Simulation summary

Calculations on Sc$_2$B in P$\bar{3}$m1 with HSE06+D3(BJ) yield a lowest Γ-point phonon frequency excluding acoustic modes (imaginary reported as negative) of 209.5 cm-1.
With HSE06 hybrid DFT, we obtain for LaRhAs in P6$_3$/mmc a theoretical energy gap of 0.0 eV.